Computed values

pyrite-type SiN2
functional: LAK
calculated widest gap near the Fermi level: 6.156 eV
calculated gap between filled and empty levels: 6.156 eV

ordered In0.8Al0.2P0.4Sb0.6 in Imm2, No. 44
functional: PBEsol
elastic Debye temperature: 236.8 K

RuO3 in P6322, (11-20) surface, 9.4 Å film
functional: PBEsol
work function: 6.62 eV

La5Ir2Sn in Fmmm, No. 69, neutral La vacancy (3-fold site), supercell of 32 atoms
functional: N12
density of states within about 0.4 eV of the Fermi level: 1.058 states/eV per atom

Sn2Ge3Si7 in Pm, No. 6
functional: HSE06
calculated widest gap near the Fermi level: 0.887 eV
calculated gap between filled and empty levels: 0.887 eV

GaAl3N3Sb in P3m1, sheet, 2 layers
functional: LDA
remark: doubtful: the differences between the cells may be largely numerical noise or rounding
work function: 4.81 eV

Ti3Rh2Pd in P4/mmm, (101) surface, 11.2 Å film
functional: HSE12s
density of states within about 0.2 eV of the Fermi level: 0.583 states/eV per atom

ScFe6Ge4 in R-3m, Si substituting for Ge (10-fold site), 1 in 16
functional: PBEsol
remark: not the ground state
density of states within about 0.4 eV of the Fermi level: 0.994 states/eV per atom
spin polarisation near the Fermi level: -40.18 %
net spin moment of the cell: 39.15 μB
largest spin moment on one atom: 1.719 μB

RbSO4F in P-1, No. 2, N substitutional on O (site 4 of 4), 1-in-16 replacement
functional: r2SCAN
net spin moment of the cell: 1 μB
largest spin moment on one atom: 0.499 μB

MnCl2Br2 in P-1, neutral H interstitial, 30-atom cell
functional: rVV10
net spin moment of the cell: 19 μB
largest spin moment on one atom: 3.529 μB

ordered Hf0.5Zr0.5Ag, (110)-cut slab, ~7 Å thick, outermost Zr replaced by Lu
functional: HSE06
calculated band gap: 0.00 eV

Zn2SiO4 in I-42d, No. 122
functional: LDA
calculated widest gap near the Fermi level: 2.830 eV
calculated gap between filled and empty levels: 2.830 eV
measured: Zn2SiO4 (willemite, R-3): band gap = 5.4 eV

LaAgZn2 in Pnma
functional: BLYP
density of states within about 0.4 eV of the Fermi level: 0.704 states/eV per atom

Ca2PF in Pmmn, No. 59
functional: optB88-vdW
volume: 21.4 Å³/atom

Ni3Au3InSn5 in P3m1
functional: AM05
density of states within about 0.4 eV of the Fermi level: 0.457 states/eV per atom

Ru2CuAl3 in P4/mmm, No. 123, neutral antisite Al on the Cu sublattice, supercell of 24 atoms
functional: PBEsol+DMFT
largest lasting moment of a d shell in the paramagnet: 0.056 μB
largest instantaneous moment of a d shell: 1.367 μB

Mg3ZnAl3 in P63/m, No. 176, Ga substitutional on Al, 1-in-12 replacement
functional: HSE06
remark: doubtful: it includes the strain energy of another functional's geometry
substitution energy: -0.14 eV

La3NiSi3 in Imm2, No. 44, (010) surface plane, t_film = 6.5 Å
functional: HSE06
work function: 3.61 eV

Rb2PdF3Br in Amm2
functional: r2SCAN+rVV10
remark: doubtful
mean electron effective mass: 1.53 m_e

Sc4Co2Cu in R-3m, No. 166, (10-11) surface plane, t_film = 11.2 Å
functional: HISS
density of states within about 0.2 eV of the Fermi level: 0.580 states/eV per atom

Ni2CuAl4 in R3m, (11-20) surface, 5.5 Å film
functional: HSE06
remark: doubtful: it includes the strain energy of another functional's geometry
surface energy: 1.42 J/m2

TiPt2CuAl2 in P2/m, No. 10
functional: PBEsol
density of states within about 0.4 eV of the Fermi level: 0.445 states/eV per atom

AgCuIn4 in Cccm, neutral In-on-Ag antisite, 36-atom cell
functional: LDA
density of states within about 0.4 eV of the Fermi level: 0.377 states/eV per atom

Pt2Pd8Bi in C2/m, No. 12, (100) surface plane, t_film = 6.9 Å
functional: LDA
remark: doubtful: it includes the strain energy of another functional's geometry
surface energy: 2.57 J/m2